First-principles data

formula  symmetry  case  theory  remark  result
rutile tin(IV) oxide  P4₂/mnm  Sn vacancy (VSn), charge -3, spin 1/2, about C1 symmetry, nucleus: Sn with 6 O at 2.01 to 2.08 Å, 2.06 Å from the atom with the most spin  PBEsol on HSE06 geometries  -  local spin population from Voronoi analysis -0.006 electrons
a 4-layer stack of WS2 in AbA BaB AbA BaB stacking  -  sites lettered from the bottom, anions in capitals  HSE06 on r2SCAN+rVV10 geometries  not checked against measurements  valence-band maximum (VBM) at Γ vs. vacuum above the slab -5.565 eV; projected weight of the highest-energy valence band state on layer 1 from the bottom 10 %; projected weight of the highest-energy valence band state on layer 2 from the bottom 40 %; projected weight of the highest-energy valence band state on layer 3 from the bottom 40 %; projected weight of the highest-energy valence band state on layer 4 from the bottom 10 %; conduction band edge at a fraction 0.53 of the path from Γ to K with respect to the vacuum level above the slab -3.828 eV
SiF(CH₃)₂* fragmentation step giving SiFCH₃* + CH₃* on an Ir(111) slab  -  -  harmonic transition-state theory on optB88-vdW//rev-vdW-DF2  the same calculation in rev-vdW-DF2 missed its lab check on barriers  log10 of the forward rate coefficient in s⁻¹ at 200 °C 7.9; log10 of the forward rate coefficient in s⁻¹ at 300 °C 8.6; log10 of the forward rate coefficient in s⁻¹ at 400 °C 9.1; log10 of the site-normalized backward rate constant in s⁻¹ at unit coverages, 300 °C 4.7
gaseous tris(dimethylamido)gallium (Ga(NMe2)3)  -  N atom (bonded to 2 C and Ga; one of 3 alike), molecule in isolation  RPBE ΔSCF on r2SCAN+rVV10 geometries  its lab check passed, but lacked some of these elements  N 1s photoelectron peak position on a vacuum-referenced binding-energy scale calibrated with one experimental line 403.48 eV; ΔBE(N 1s) vs. gas-phase NH₃ (reference N bonded to 3 H) -2.04 eV